Calculated properties

With HSE06+D3, we obtain for monoclinic C10H10Fe [No. 14] (at 2 GPa) a lattice constant a of 5.475 Å, a lattice constant b of 7.831 Å, a c lattice constant of 9.531 Å, a density of 1.824 g cm⁻³, an average nearest-neighbor distance ⟨d_NN⟩ of 1.122 Å and a distance from iron to the closest atom in its first coordination shell of 2.033 Å.

With DFT (r2SCAN), we obtain for rhombohedral MgO4V2 [No. 160] (remark: not the ground state) a lattice constant a of 5.883 Å, a c lattice constant of 14.76 Å, a density of 4.283 g cm⁻³ and an average nearest-neighbor distance ⟨d_NN⟩ of 1.949 Å. Experimentally, MgO4V2 (magnesiocoulsonite, Fd-3m) has a density of 4.31 g/cm³.

Calculations on monoclinic CrFeO6Sr4 [No. 12] (+1.6% uniaxial strain along [001]) with DFT (r2SCAN) yield a lattice constant a of 5.252 Å, a lattice constant b of 12.92 Å, a c lattice constant of 5.348 Å, a density of 5.097 g cm⁻³, an average nearest-neighbor distance ⟨d_NN⟩ of 2.163 Å and a distance from strontium to the closest atom in its first coordination shell of 2.501 Å.

Calculations on rhombohedral Ga2InN5Sc2 [No. 160] (at 6 GPa) with DFT (r2SCAN) yield a lattice constant a of 3.116 Å, a c lattice constant of 37.88 Å, a density of 6.478 g cm⁻³, an average nearest-neighbor distance ⟨d_NN⟩ of 2.181 Å, a distance from scandium to the closest atom in its first coordination shell of 2.200 Å and a longest Sc bond length in the first coordination shell of 2.224 Å.